First-principles data

At the DFT (r2SCAN) level, Ru₂PdSi₂ (P4/mbm) shows a heat of formation of -0.50 eV/atom.